First-principles data

InBP2 (P-4m2, no. 115) / DFT (PBE) / second-order elastic constant C33 190.7 GPa / second-order elastic constant C44 66.06 GPa / VRH Poisson's ratio 0.251 / Vickers hardness (empirical model) 8.279 GPa / aggregate compressional wave velocity VP 6.199 km/s / transverse acoustic velocity vT in polycrystalline form 3.576 km/s
HfTi4Cr2N7 (R3m, no. 160) / MACE-MPA-0 (machine-learned potential) / second-order elastic constant C44 137.6 GPa
BeGa2O4 (P2_1/m, no. 11), +2.4% (001) biaxial strain / DFT (PBE) (remark: without LO-TO splitting) / top zone-centre optical mode 802 cm-1
SiMoN2 (P3m1) / PET-OMat-S (machine-learned potential) / shear modulus (VRH average) 123.3 GPa / Young's modulus (Voigt–Reuss–Hill average) 315.3 GPa / second-order elastic constant C11 452.6 GPa / second-order elastic constant C12 223.7 GPa / second-order elastic constant C13 99.77 GPa / second-order elastic constant C33 411.3 GPa
CoAg2Al (P3m1), at 10 GPa / DFT (PBEsol) / DOS near EF (about ±0.2 eV) 0.603 states/eV per atom / avg. Fermi velocity vF 4.169 10⁵ m/s / spin polarisation near the Fermi level -27.38 % / largest local magnetic moment (spin contribution) 0.881 Bohr magnetons
SbAuPdSn (P3m1, no. 156) / DFT (PBEsol) / D_calc 10.60 g/cm3 / average nearest-neighbor distance ⟨dNN⟩ 2.752 Å / unit cell dimension a 4.216 Å / unit cell dimension c 5.535 Å / average distance from the Sb site to its 6 nearest neighbors 2.803 Å
YScAlN3 (I4mm, no. 107) / revPBE / E_form -1.45 eV atom⁻¹
purple plague (AuAl2) (Fm-3m, no. 225), uniaxial strain ε = -0.5% along [111] / EAM (force field) / E_strain -0.216 meV/atom / uniaxial stress (tension positive) 0.705 GPa
Lu3CuS3Te2 (P-62m, no. 189) / DFT (PBE) / E_form -1.08 eV atom⁻¹
Fe6PtMn (P4/mmm, no. 123) / PET-OMat-S (machine-learned potential) / shear modulus (VRH average) 68.47 GPa / Young's modulus (Voigt–Reuss–Hill average) 179.2 GPa / second-order elastic constant C11 263.0 GPa / second-order elastic constant C12 67.46 GPa / second-order elastic constant C13 135.3 GPa / second-order elastic constant C33 206.8 GPa
BaPbHf2O6 (I-42m, no. 121) / SevenNet-0 (machine-learned potential) / E_form -3.01 eV atom⁻¹
GaAl3O6 (R3, no. 146), +2.4% (0001) biaxial strain / DFT (PBE) / electron band mass 0.35 m_0